DFT results

| Formula | Symmetry | Functional | K0 [GPa] |
|---|---|---|---|
| monoclinic BeCdHgSe₃ | Cm | PBEsol | 58 |
| rhombohedral Cd₃Hg₂Zn₂Se₇ | R3m | PET-OMat-S (machine-learned potential) | 45 |
| Hf4AsSnN2 | P-6m2 | PET-OMat-S (machine-learned potential) | 161 |
| orthorhombic Al₄As₃Sb | Pmm2 | PET-OMAD-S (machine-learned potential) | 62 |
| ZrPtPdIn | F-43m | PBEsol | 170 |
| tetragonal MoPt₃Al₂ | P4/mmm | SevenNet-l3i5 (machine-learned potential) | 179 |
| CaLaRu2Sn2 | P4mm | MACE-MPA-0 (machine-learned potential) | 59 |
| CaPdAu | Imma | PBEsol | 106 |
| tetragonal Lu₄CS₃ | I4/mmm | PBEsol | 112 |
| Li2MgZnN2 | R3m | PBEsol | 112 |
| L12 Cu3Ag | Pm-3m | PET-MAD-S 1.6 (machine-learned potential) | 122 |
| rhombohedral Ge₇STe₆ | R3̄m | MACE-MPA-0 (machine-learned potential) | 51 |